DFT results

At the HSE06 hybrid DFT level, tetragonal PdAuIn4 (P4/mmm) shows a C33 of 112.7 GPa, a C44 of 37.20 GPa, a Voigt-Reuss-Hill Poisson ratio ν_VRH of 0.313, an isotropic aggregate VP of 3.632 km/s, a polycrystalline transverse sound velocity of 1.894 km/s and a Debye temperature ΘD from the average sound velocity of 222.7 K.
According to DFT-LDA, tetragonal CaPbCl4 (P4/mmm) has a C33 of 96.40 GPa, a C44 of 8.01 GPa, a Voigt-Reuss-Hill Poisson ratio ν_VRH of 0.364, an isotropic aggregate VP of 4.024 km/s, a polycrystalline transverse sound velocity of 1.863 km/s and a Debye temperature ΘD from the average sound velocity of 214.4 K.
According to DFT (PBEsol), tetragonal BeNaAgSiSe4 (I-4) has a C33 of 45.06 GPa, a C44 of 18.92 GPa, a highest zone-center phonon frequency of the computed cell of 501.3 cm^-1, a Voigt-Reuss-Hill Poisson ratio ν_VRH of 0.381, an isotropic aggregate VP of 3.825 km/s and a polycrystalline transverse sound velocity of 1.677 km/s.
According to DFT (PBEsol), tetragonal Mg3Pd2Cu (P4/mmm) has a C33 of 106.4 GPa, a C44 of 67.33 GPa, an orientationally averaged unscreened plasma frequency of 6.922 eV, an ωp ∥ c of 7.221 eV, a (ρλ)_avg over directions of 9.786 10⁻¹⁶ Ω m² and an in-plane ρ0 × λ (⊥ c) of 9.538 10⁻¹⁶ Ω m².